formula; system; theory; remark; result
SiGe:Bi (F-43m, N_Bi = 2.2×10²⁰ cm⁻³, 0.926% of Ge sites); ordered alloy, neutral dopants in a periodic supercell, undoped r2SCAN lattice parameters, without SOC; r2SCAN; the same calculation in HSE06 missed its lab check; "calculated bandgap shift of the undoped host with the same number of added electrons and a uniform compensating background -0.002 eV; m*_e,opt of the undoped host at matched carrier density with jellium compensation 0.315 mₑ; Drude plasma frequency of the pristine host with the same electron concentration and a uniform compensating background 0.974 eV"
monoclinic β-Ga2O3 (C2/m) with 8.33% of the Ga atoms replaced by Si (3.2×10²¹ cm⁻³); neutral dopant in a periodic supercell, site coordinated by 4 O, undoped r2SCAN lattice parameters, without SOC; r2SCAN; the same calculation in HSE06 missed its lab check; "calculated bandgap shift of the undoped host with the same number of added electrons and a uniform compensating background -0.043 eV; optical band gap widening (undoped host, same electron concentration, jellium background) 1.880 eV; m*_e,opt of the undoped host at matched carrier density with jellium compensation 0.591 mₑ; Drude plasma frequency of the pristine host with the same electron concentration and a uniform compensating background 2.72 eV"
Mg-doped InAs (F-43m, 6.25% of In sites substituted, 1.1×10²¹ cm⁻³); periodically arranged neutral impurities, cell dimensions from r2SCAN+rVV10 for the undoped crystal, no spin-orbit interaction; r2SCAN; the same calculation in HSE06 missed its lab check; "calculated band gap change of the undoped host at the same hole concentration in a jellium background 0.021 eV; absorption-edge upshift ΔE (undoped host + jellium, same hole concentration p) 0.573 eV; optical effective mass of the undoped host with the same number of holes in a jellium background 0.504 mₑ; ħω_p (unscreened, undoped host with jellium background, equal hole density) 1.74 eV"
ZnO (space group P63mc) doped with 1.2×10²¹ cm⁻³ Si (2.78% of the Zn sublattice); neutral dopants in a periodic supercell, undoped r2SCAN lattice parameters, without SOC; LAK on r²SCAN geometries; the same calculation in HSE06 missed its lab check; "calculated bandgap shift of the undoped host with the same number of added electrons and a uniform compensating background -0.022 eV; optical band gap widening (undoped host, same electron concentration, jellium background) 1.842 eV; m*_e,opt of the undoped host at matched carrier density with jellium compensation 0.561 mₑ; Drude plasma frequency of the pristine host with the same electron concentration and a uniform compensating background 2.41 eV"